DFT results

Calculations on Cs3Sb2I6Cl3 in P-3m1, #164 with r2SCAN+rVV10 yield a centroid of the occupied I 5p PDOS (E_VBM = 0) of -1.78 eV, a Cl 3p orbital occupancy per atom of 5.6 and a centroid of the occupied Cl 3p PDOS (E_VBM = 0) of -2.71 eV.
Calculations on Rb3TlS3 in C2/m, #12 with r2SCAN+rVV10 yield a centroid of the occupied S 3p PDOS (E_VBM = 0) of -0.77 eV.